Calculated properties

Ti-doped polar orthorhombic Hf0.5Zr0.5O2 (Pca2₁) with Ti on 6.25% of cation sites, film orientation (001), +2% biaxial strain, Hf15Zr15Ti2O64 simulation cell, one quasi-random structure | r2SCAN (remark: not checked against measurements) | ε_r^S (static, mean) 29.1 | out-of-plane static dielectric constant at fixed strain 30.6 | average ion-clamped dielectric constant ε_∞ 4.94 | clamped static relative permittivity along a (long axis) 22.2 | strain-clamped static dielectric constant ε_bb 34.6 | low-frequency dielectric constant along [001], the polar axis, at constant strain 30.6
gaseous TiFCl2⁻, triplet, anion of: dichlorofluorotitanium | B2GP-PLYP-D3(BJ)//ωB97X-D3(BJ) (remark: the singlet is spin-contaminated, so the true gap may differ much) | electronic energy difference (singlet minus triplet) 0.26 eV